First-principles data

Calculations on Ir19Al17Si25 in Cm with DFT (r2SCAN) yield a ΔH_f of -0.65 eV per atom.
With r2SCAN+U, we obtain for Tl2WO6 in P2/c a ΔH_f of -1.43 eV per atom.